Calculated properties

The etch step (*Ge)2(*GeH)Si(OH) + H2O(g) + H2O(g) → (*Ge)(*GeH)Si(OH)2 + *GeH + H2O(g) (H2O breaking the Si-Ge back bond, with a second H2O as the proton's relay) on OH/H-terminated Si0.5Ge0.5(100) (OH on Si and H on Ge in each dimer, alternating sides of the row) (1.22 nm² slab cell, reaction at the Si with starting bonds of 1.66 Å to O and 2.39, 2.39 and 2.46 Å to Ge, of which the 2.39 Å one is cleaved) was studied in RPBE//r²SCAN+rVV10 (remark: r2SCAN+rVV10 missed its lab check on barriers; one random arrangement of the alloy), where its E_a (from the adsorbed state) equals 1.84 eV, its TS energy relative to isolated reactants equals 1.27 eV and its energy barrier for the back reaction from the adsorbed product complex equals 1.11 eV.
Within RPBE//r²SCAN+rVV10, the reaction NMe2* → NMe* + CH3* (ligand's decomposition on a metal; following HNMe2 → NMe2* + H) on bare W(110) (1.13 nm² cell) (remark: not checked against measurements) is found to have a barrier height of 1.35 eV and a reverse activation energy of 2.61 eV.
The ligand transfer F* + SiFCl3 → Cl* + SiF2Cl2, which hands Cl to a top Hf atom (originally bonded to 5 F and 3 O) on fluorinated (-111) surface of monoclinic HfO2 with 18.3 F atoms per nm² (surface unit cell of 1.31 nm²) was studied in r²SCAN+rVV10 (remark: this method missed its lab check on barriers; the barrier may be largely the molecule's release from another site; the starting site has a lower form; the surface is metastable, as it has a lower form), where its E_a from the adsorbed state equals 1.13 eV, its transition state energy with respect to the separated reactants equals 0.54 eV and its energy barrier of the back reaction from the adsorbed products equals 0.69 eV.
The etch step (*Ge)2(*GeI)GeI + HI(g) → (*Ge)2GeI2 + *GeHI (HI breaking the Ge-Ge dimer bond) on Ge(100)(2×1) with two I atoms per dimer (one on each Ge) (1.28 nm² supercell) was studied in r²SCAN+rVV10 (remark: this method missed its lab check on barriers), where its E_a (from the adsorbed state) equals 2.39 eV, its TS energy relative to isolated reactants equals 2.17 eV, its reverse activation energy equals 1.03 eV and its effective barrier (largest energy rise from an earlier to a later state along the pathway) equals 2.39 eV.
The reaction (O)2AlCl* + H2O → (O)2Al(OH)* + HCl (co-reactant's ligand exchange; following O-H* + AlCl3 → O-AlCl2* + HCl and then O-H* + O-AlCl2* → (O)2AlCl* + HCl; the grafted Al is bonded to two O and one OH of the surface) on a-SiO2 slab with a surface OH concentration of 4.1 per nm² (1.45 nm² surface cell) was studied in HSE06-D3(BJ)//r²SCAN+rVV10 with a CCSD(T) cluster correction (remark: r2SCAN+rVV10 missed its lab check on barriers; a lower path may exist; no saddle was found; one patch of a glass that a learned potential made), where its activation energy E_a measured from the adsorbed state equals 1.79 eV and its overall kinetic barrier (largest E_later − E_earlier over all pairs of states, counting desorption) equals 1.79 eV.
The reaction Si-H + HCl → Si-Cl + H2 of one molecule with one Si-H bond in silicon-rich amorphous SiN:H containing 13 at.% hydrogen (modeled as Si52N56H16) (for the bond with the lowest-energy transition state found) was studied in r²SCAN on r²SCAN+rVV10 geometries (remark: barely checked against measurements; the glass is a bond-switching model; probably about 0.2 eV too low, to judge by coupled cluster on molecules; the molecule may have easier ways to react), where its reaction barrier measured from the molecule's most stable state beside the bond equals 0.57 eV.
The reaction Sb (second layer) + Ge (top layer) → Sb (top layer) + Ge (second layer) (direct exchange between the top two layers; the two bonded atoms swap places directly, with no adatom or vacancy to help) on 2×1-reconstructed clean Ge(001) (surface cell area 2.56 nm²) was studied in rev-vdW-DF2//r²SCAN+rVV10 (remark: not checked against measurements; a bare dimer is flat rather than buckled in some state; the reference surface relaxed to a lower form), where its activation energy (largest minimum-to-saddle rise) equals 0.94 eV and its reverse barrier (largest rise from a minimum to a saddle) equals 1.45 eV.
Within HSE06-D3(BJ)//r²SCAN+rVV10, the etch step *Ti + *OH + HF(g) + NH3(g) → *Ti-F + H2O(g) + NH3(g) (HF turning OH into H2O, with NH3 as the proton's relay, with its F going to Ti) on SrO-terminated tetragonal SrTiO3(001), hydroxylated with 3.3 μ2-OH (Sr–OH–Sr) and 3.3 lattice OH nm⁻² (surface unit cell of 1.21 nm²) (remark: not checked against measurements; a higher saddle may lie on the way; the saddle covers only a later part of the step; the surface is metastable, as it has a lower form) is found to have an activation energy referenced to the starting configuration of the path of 1.21 eV and a transition state energy with respect to the separated reactants of -1.07 eV.
Within r²SCAN+rVV10, the etch step *AlF + HF(g) → *AlF-F + H (on 1 O) (HF splitting its H-F bond; once the site has reacted with 1 HF) on clean amorphous Al2O3 surface (at a site with one Al that starts bonded to F at 1.66, O at 1.71, O at 1.79 and O at 1.83 Å, 1.11 nm² cell) (remark: not checked against measurements; one patch of a glass that a learned potential made) is found to have an E_a (from the adsorbed state) of 0.33 eV, a TS energy relative to isolated reactants of -0.68 eV and a reverse activation energy of 0.54 eV.
The reaction AsH2C(CH3)3(g) + Cl* → AsHC(CH3)3* + HCl(g) (exchange with a surface group; the molecule's H atom bonds to the surface group's Cl atom, and the rest of the molecule stays on the surface) at a surface Ga atom on otherwise uncovered (110) surface of GaAs (adjacent As-H group, surface supercell of 1.35 nm²) was studied in RPBE//r²SCAN+rVV10 (remark: not checked against measurements; no saddle was found), where its E_a from the adsorbed state equals 1.20 eV.
The etch step (*C)3CH + HF(g) → (*C)3CF + H2(g) (HF replacing H) on diamond(111), with one H on each top C atom (0.88 nm² cell) was studied in HSE06-D3(BJ)//r²SCAN+rVV10 with a CCSD(T) cluster correction (remark: r2SCAN+rVV10 missed its lab check on barriers), where its E_a (from the adsorbed state) equals 4.14 eV, its TS energy relative to isolated reactants equals 4.06 eV, its energy barrier for the back reaction from the adsorbed product complex equals 3.30 eV and its overall barrier height (greatest energy of any state above any preceding one, desorption steps included) equals 4.14 eV.
Within RPBE//r²SCAN+rVV10, the reaction PH3(g) → PH2* + H* (dissociative adsorption; PH2 goes to the N atom and H to the In atom) at two bonded surface atoms (bare In and bare N) on clean (10-10) face of InN (surface cell area 1.61 nm²) (remark: r2SCAN+rVV10 missed its lab check on barriers) is found to have an E_a from the adsorbed state of 0.81 eV, an E_TS relative to separated reactants of 0.19 eV and a reverse activation energy of 1.60 eV.
The reaction Ga-N-H* + SiH2Cl2 → Ga-N-SiH2Cl* + HCl (next cycle's ligand exchange; following N-H* + GaMe3 → N-GaMe2* + CH4 and then N-GaMe2* + NH3 → N-GaMe(NH2)* + CH4 and then N-GaMe(NH2)* + NH3 → N-Ga(NH2)2* + CH4; the grafted Ga is bonded to one N and one NH2 of the surface) on β-Si3N4(0001) with 6.0 NH2 and 6.0 NH per nm² (1.50 nm² cell) was studied in RPBE//r²SCAN+rVV10 (remark: r2SCAN+rVV10 missed its lab check on barriers; a higher saddle may lie on the way), where its activation energy E_a measured from the adsorbed state equals 0.84 eV, its TS energy relative to isolated reactants equals 0.25 eV, its reverse barrier from an intermediate equals 0.74 eV and its overall kinetic barrier (largest E_later − E_earlier over all pairs of states, counting desorption) equals 0.86 eV.
The reaction OH* + MeOH → OMe* + H2O (surface group's replacement) on hydroxylated anatase-phase TiO2 (001), terminal OH site density 4.7 per nm² (surface cell area 1.28 nm²) was studied in RPBE//r²SCAN+rVV10 (remark: not checked against measurements), where its E_a from the adsorbed state equals 0.99 eV, its E_TS relative to separated reactants equals 0.64 eV, its reverse barrier height with respect to the products in their adsorbed state equals 0.23 eV and its overall kinetic barrier for reaction and desorption (largest cumulative climb between any state and a later one) equals 0.99 eV.
Within rev-vdW-DF2 on r²SCAN+rVV10 geometries, the reaction Hf-O + NH3 → Hf-NH2 + H-O of one molecule with one Hf-O bond in Hf2Si2O5N2 (amorphous) (for one typical 2.03 Å bond joining the target Hf (neighbors: 5 O, 1 N) to the leaving O (neighbors: 1 Si, 2 Hf, angles to this bond 84° and 131°)) (remark: barely checked against measurements; a learned potential made the glass; other bonds change too; probably about 0.2 eV too low, to judge by coupled cluster on molecules; the search is unsure in glasses with a metal; includes the molecule's move from another atom, where it may react more easily; the attacked bond doesn't fully break) is found to have a reaction barrier measured from the molecule's most stable state beside the bond of 1.64 eV.
Within RPBE//r²SCAN+rVV10, the reaction Sn (adatom) + Si (top layer) → Sn (top layer) + Si (adatom) (an adatom's exchange into the top layer) on clean Si0.75Ge0.25(001)-2×1, strained to the lattice of Si (−1.0%) (2.36 nm² cell) (remark: not checked against measurements; a spin crossing wasn't calculated; its electronic state is in doubt; one random arrangement of the alloy) is found to have an activation energy (largest minimum-to-saddle rise) of 1.45 eV and a reverse barrier (largest rise from a minimum to a saddle) of 1.20 eV.
The reaction N-H* + SiH2(NEt2)2 → N-SiH2(NEt2)* + HNEt2 (first ligand exchange) on Si(100)-(2×1) fully terminated by H–Si–Si–NH2 dimers, all oriented the same way along the row (1.18 nm² surface cell) was studied in HSE06-D3(BJ)//r²SCAN+rVV10 with a ωB97M-V cluster correction (remark: r2SCAN+rVV10 missed its lab check on barriers; a higher saddle may lie on the way; crowded by its periodic images), where its activation energy E_a measured from the adsorbed state equals 1.11 eV, its TS energy relative to isolated reactants equals 0.36 eV and its overall kinetic barrier (largest E_later − E_earlier over all pairs of states, counting desorption) equals 1.11 eV.
Within rev-vdW-DF2 on r²SCAN+rVV10 geometries, the reaction Si-H + CH3OH → Si-OCH3 + H2 of one molecule with one Si-H bond in hydrogenated amorphous Si network (H12Si108) in which 10% of the atoms are H (low-product site with a 1.49 Å Si–H bond, target Si bound to 1 H and 3 Si, leaving H bound to 1 Si) (remark: barely checked against measurements; a learned potential made the glass; probably about 0.2 eV too low, to judge by coupled cluster on molecules) is found to have a reaction barrier measured from the molecule's most stable state beside the bond of 1.26 eV.
Within HSE06-D3(BJ)//r²SCAN+rVV10, the reaction TiCl4 → TiCl3* + Cl* (dissociative adsorption) on uncovered β-Ga2O3(010) (surface cell area 1.37 nm²) (remark: r2SCAN+rVV10 missed its lab check on barriers; a higher saddle may lie on the way; a lower path may exist; other bonds change too; the saddle covers only a later part of the step) is found to have a reaction barrier referenced to the starting point of the path of 0.01 eV and an E_TS relative to separated reactants of -3.57 eV.
Within RPBE//r²SCAN+rVV10, the etch step *Zn + *OH + HF(g) + HF(g) → *Zn-F + HF(g) + H2O(g) (HF turning OH into H2O, with a second HF as the proton's relay) on hexagonal wurtzite ZnO(0001) hydroxylated to 5.6 bridging OH per nm² (1.08 nm² supercell) (remark: not checked against measurements; a higher saddle may lie on the way; the polar slab has an unscreened field; the saddle covers only a later part of the step) is found to have a kinetic barrier from the starting point of the reaction pathway of 0.16 eV, a TS energy relative to isolated reactants of -1.60 eV and an overall barrier height (greatest energy of any state above any preceding one, desorption steps included) of 1.27 eV.
The reaction AlCl3 → AlCl2* + Cl* (dissociative adsorption) on bare Co(0001) (0.84 nm² cell) was studied in RPBE//r²SCAN+rVV10 (remark: r2SCAN+rVV10 missed its lab check on barriers; a barrierless path may exist; a higher saddle may lie on the way; the saddle covers only a later part of the step; the saddle may be that of another motion), where its reaction barrier referenced to the starting point of the path equals 0.10 eV and its E_TS relative to separated reactants equals -0.61 eV.
The reaction Si-O + NH3 → Si-NH2 + H-O of one molecule with one Si-O bond in La2Si2O7 (amorphous) (for the bond with the lowest-energy transition state found) was studied in r²SCAN+rVV10 (remark: barely checked against measurements; a learned potential made the glass; probably about 0.2 eV too low, to judge by coupled cluster on molecules; the search is unsure in glasses with a metal; includes the molecule's move from another atom, where it may react more easily), where its reaction barrier measured from the molecule's most stable state beside the bond equals 0.93 eV.
Within r²SCAN+rVV10, the reaction NH3(g) → NH2* + H* (dissociative adsorption; NH2 goes to the In atom and H to the P atom) at the two atoms of one dimer (bare In and bare P) on clean InP(001)-2×4 with mixed dimers (2.77 nm² surface cell) (remark: this method missed its lab check on barriers) is found to have an activation energy E_a measured from the adsorbed state of 1.40 eV, a TS energy relative to isolated reactants of 0.53 eV and a reverse activation energy of 0.64 eV.
The etch step (*NH)2(*O)Si(OH) + HCl(g) → (*NH)2(*O)SiCl + H2O(g) (HCl replacing OH) on amorphous Si2N2O with 1.7 NH2, 3.4 OH and 3.4 NH per nm² (at the Si that starts bonded to O at 1.62, O at 1.66, N at 1.70 and N at 1.73 Å, whose 1.62 Å bond breaks, 1.18 nm² cell) was studied in HSE06-D3(BJ)//r²SCAN+rVV10 (remark: r2SCAN+rVV10 missed its lab check on barriers; a proton is already shared or passed in the adsorbed state; its edge-sharing tetrahedra may be unusually reactive; one patch of a glass that a learned potential made; one site of one small amorphous model; the surface is metastable, as it has a lower form), where its E_a (from the adsorbed state) equals 1.70 eV.